First-principles data

Within GGA-PBEsol, a single V adatom on Rh(110) (remark: the adatom is metastable, as it's lower once it enters or rearranges the surface; functionals disagree on its spin) is found to have an adatom–Rh bond length (shortest) at the most stable site of 2.33 Å, an adatom height at the lowest-energy site, relative to the outermost atom of the clean surface of 1.05 Å, a QTAIM (Bader) charge at the minimum-energy site of 0.96 e and an adatom spin moment magnitude (Hirshfeld) at the preferred adsorption site of 0.00 μB.